{"formula": "Be₂Os₄Si₃", "sg": "Cmmm", "xc": "DFT (LDA)", "net spin moment [μ_B/atom]": 0.00}
{"formula": "Zn₄PtRhNi₂", "sg": "I4/mmm", "xc": "DFT (r2SCAN)", "net spin moment [μ_B/atom]": 0.00}
{"formula": "BeCO₃", "sg": "Cc", "xc": "hybrid DFT (HSE06)", "net spin moment [μ_B/atom]": 0.00}
{"formula": "Zr₃Y₄O₁₂", "sg": "P1̄", "xc": "DFT (r2SCAN)", "net spin moment [μ_B/atom]": 0.00}
{"formula": "TiOF", "sg": "Pca2₁", "xc": "r2SCAN+U", "remark": "the magnetic order is undecided", "net spin moment [μ_B/atom]": 0.33}
{"formula": "CrYLaN₄", "sg": "Cmcm", "xc": "DFT (r2SCAN)", "net spin moment [μ_B/atom]": 0.00}
{"formula": "Li3Ni4SnO8", "sg": "C2/m", "xc": "DFT (r2SCAN)", "net spin moment [μ_B/atom]": 0.19}
{"formula": "RbV3(SO4)2(OH)6", "sg": "R-3m", "xc": "r2SCAN+U", "remark": "the magnetic order is undecided", "net spin moment [μ_B/atom]": 0.23}
{"formula": "2H-MoS2", "sg": "P63/mmc", "xc": "r2SCAN+D4", "net spin moment [μ_B/atom]": 0.00}
{"formula": "CrCoO₄", "sg": "I4̄", "xc": "DFT (r2SCAN)", "net spin moment [μ_B/atom]": 0.00}
{"formula": "TaCu₂TlS₄", "sg": "Ama2", "xc": "DFT (r2SCAN)", "net spin moment [μ_B/atom]": 0.00}
{"formula": "CdCaS₂", "sg": "P3m1", "xc": "HSEsol", "net spin moment [μ_B/atom]": 0.00}